r2SCAN+rVV10 run on CaNaAs (P4/nmm), (001) surface plane finished: valence band maximum below the vacuum level = 3.45 eV
r2SCAN+rVV10 run on ScTlS2 (P6_3/mmc), (0001) surface plane finished: valence band maximum below the vacuum level = 4.32 eV
r2SCAN+rVV10 run on Sc2Po3 (R-3m), (0001) surface finished: valence band maximum below the vacuum level = 4.98 eV
r2SCAN+rVV10 run on RhBiTe (P2_13), (100) surface plane finished: valence band maximum below the vacuum level = 4.73 eV
r2SCAN+rVV10 run on BaAgBi (P63/mmc), (10-11) surface finished: valence band maximum below the vacuum level = 2.74 eV
r²SCAN run on ErHS (P4/nmm), (211) surface plane (remark: 4f levels left out) finished: valence band maximum below the vacuum level = 4.67 eV
r2SCAN+rVV10 run on thorium nitride bromide (P4/nmm), (001) surface plane finished: valence band maximum below the vacuum level = 6.19 eV
r2SCAN+rVV10 run on CuBaAs (P6_3/mmc), (10-12) surface plane finished: valence band maximum below the vacuum level = 2.90 eV
r2SCAN+rVV10 run on potassium tetrasilicate (P-3), (0001) surface plane finished: valence band maximum below the vacuum level = 5.41 eV
r2SCAN+rVV10 run on Pb5Mg2O12 (C2/m), (100) surface finished: valence band maximum below the vacuum level = 7.42 eV
r2SCAN+rVV10 run on USb2O6 (C2/m), (001) surface plane finished: valence band maximum below the vacuum level = 6.03 eV
r²SCAN run on B4AsP3 (P3m1), (11-20) surface plane finished: valence band maximum below the vacuum level = 5.45 eV
r²SCAN run on AcSi2P2N7 (Pmn2_1), (010) surface plane finished: valence band maximum below the vacuum level = 5.00 eV
r2SCAN+rVV10 run on AlAgSeS (P3m1), (11-20) surface plane finished: valence band maximum below the vacuum level = 5.82 eV
r2SCAN+rVV10 run on bismuth sulfobromide (Pnma), (100) surface plane finished: valence band maximum below the vacuum level = 6.99 eV
r2SCAN+rVV10 run on Ca2TeI2 (R-3m), (0001) surface finished: valence band maximum below the vacuum level = 6.32 eV